DFT results

Task: estimate the SevenNet-0 (machine-learned potential) result for NaCuHgSnSe4 in I-4, No. 82 (+1.2% biaxial strain in the (110) plane).
Answer: lowest optical phonon at the zone centre (negative if imaginary) 27.31 cm⁻¹

Task: estimate the PBEsol result for Be2Zn2STe3 in Pm.
Answer: lowest optical phonon at the zone centre (negative if imaginary) 50.50 cm⁻¹

Task: estimate the PBEsol result for Hf4RhIn in P4/mmm, No. 123 (-2.4% biaxial strain in the (001) plane).
Answer: lowest optical phonon at the zone centre (negative if imaginary) 55.70 cm⁻¹

Task: estimate the MACE-MPA-0 (machine-learned potential) result for TaAuCo in P6_3/mmc, No. 194.
Answer: lowest optical phonon at the zone centre (negative if imaginary) 50.67 cm⁻¹

Task: estimate the PBEsol result for ordered Mg0.4Cd0.6S in R-3m, No. 166.
Answer: lowest optical phonon at the zone centre (negative if imaginary) 55.71 cm⁻¹

Q: What does r²SCAN give for ScZrRuCo in P4mm, No. 99 (-1.2% biaxial strain in the (100) plane)?
A: The lowest optical phonon at the zone centre (negative if imaginary) is 121.6 cm⁻¹.

Q: What does PBEsol give for TeSe3O in P1, No. 1 (-2% biaxial strain in the (010) plane)?
A: The lowest optical phonon at the zone centre (negative if imaginary) is 36.60 cm⁻¹.

Task: estimate the PBEsol result for Cu3Sn4 in C2/m, No. 12 (+1.12% shear strain between [100] and [010]).
Answer: lowest optical phonon at the zone centre (negative if imaginary) 67.60 cm⁻¹